Relaxed structures from a DFT study of the reaction CH3CH2OH* → CH3CHOH* + H* on Ir(111) precovered with 7.8 CO per nm²

They can include metastable forms and reference structures, such as a clean host or a free molecule. Learned potentials proposed many of the starting structures, and made any amorphous part.

A slab (C8Ir96O8), relaxed in rev-vdW-DF2 with the first 64 atoms held:
112
Lattice="10.9144 0 0 -5.4572 9.4522 0 0 0 30" pbc="T T F"
Ir 1.364 0.788 6
Ir 4.093 0.788 6
Ir 6.822 0.788 6
Ir 9.55 0.788 6
Ir 0 3.151 6
Ir 2.729 3.151 6
Ir 5.457 3.151 6
Ir 8.186 3.151 6
Ir -1.364 5.514 6
Ir 1.364 5.514 6
Ir 4.093 5.514 6
Ir 6.822 5.514 6
Ir -2.729 7.877 6
Ir 0 7.877 6
Ir 2.729 7.877 6
Ir 5.457 7.877 6
Ir 0 0 8.228
Ir 2.729 0 8.228
Ir 5.457 0 8.228
Ir 8.186 0 8.228
Ir -1.364 2.363 8.228
Ir 1.364 2.363 8.228
Ir 4.093 2.363 8.228
Ir 6.822 2.363 8.228
Ir -2.729 4.726 8.228
Ir 0 4.726 8.228
Ir 2.729 4.726 8.228
Ir 5.457 4.726 8.228
Ir -4.093 7.089 8.228
Ir -1.364 7.089 8.228
Ir 1.364 7.089 8.228
Ir 4.093 7.089 8.228
Ir 0 1.575 10.456
Ir 2.729 1.575 10.456
Ir 5.457 1.575 10.456
Ir 8.186 1.575 10.456
Ir -1.364 3.938 10.456
Ir 1.364 3.938 10.456
Ir 4.093 3.938 10.456
Ir 6.822 3.938 10.456
Ir -2.729 6.301 10.456
Ir 0 6.301 10.456
Ir 2.729 6.301 10.456
Ir 5.457 6.301 10.456
Ir -4.093 8.665 10.456
Ir -1.364 8.665 10.456
Ir 1.364 8.665 10.456
Ir 4.093 8.665 10.456
Ir 1.364 0.788 12.684
Ir 4.093 0.788 12.684
Ir 6.822 0.788 12.684
Ir 9.55 0.788 12.684
Ir 0 3.151 12.684
Ir 2.729 3.151 12.684
Ir 5.457 3.151 12.684
Ir 8.186 3.151 12.684
Ir -1.364 5.514 12.684
Ir 1.364 5.514 12.684
Ir 4.093 5.514 12.684
Ir 6.822 5.514 12.684
Ir -2.729 7.877 12.684
Ir 0 7.877 12.684
Ir 2.729 7.877 12.684
Ir 5.457 7.877 12.684
Ir 10.896 0.004 14.906
Ir 1.344 2.358 14.882
Ir 4.11 2.362 14.88
Ir 6.854 2.366 14.914
Ir -0.01 4.718 14.889
Ir 2.727 4.733 14.885
Ir 5.476 4.734 14.883
Ir -1.361 7.07 14.889
Ir 1.381 7.092 14.913
Ir 4.082 7.089 14.913
Ir 6.818 7.078 14.884
Ir -2.737 9.441 14.869
Ir 0.031 9.445 14.891
Ir 9.551 2.356 14.954
Ir 8.188 4.717 14.959
Ir 2.741 9.44 14.96
Ir 2.773 1.569 17.038
Ir 5.426 1.577 17.043
Ir 1.397 3.925 17.029
Ir 4.087 3.902 17.035
Ir 0.007 6.294 17.037
Ir 5.464 6.291 17.039
Ir -4.054 8.671 17.029
Ir -1.376 8.689 17.034
Ir 8.177 1.572 17.243
Ir 0.088 1.57 17.29
Ir -1.314 3.966 17.281
Ir 6.771 3.951 17.292
Ir 2.736 6.234 17.291
Ir -2.719 6.358 17.293
Ir 4.138 8.625 17.266
Ir 1.309 8.65 17.296
C 0.461 1.559 19.103
C 8.161 1.556 19.094
C 6.469 4.043 19.115
C -1.121 4.151 19.111
C 2.692 5.886 19.107
C -2.766 6.709 19.11
C 4.355 8.42 19.093
C 1.007 8.534 19.116
O 8.167 1.545 20.25
O 0.711 1.561 20.231
O 2.657 5.645 20.237
O -2.802 6.939 20.241
O 4.492 8.279 20.233
O 6.278 4.127 20.252
O -0.998 4.281 20.253
O 0.81 8.442 20.252
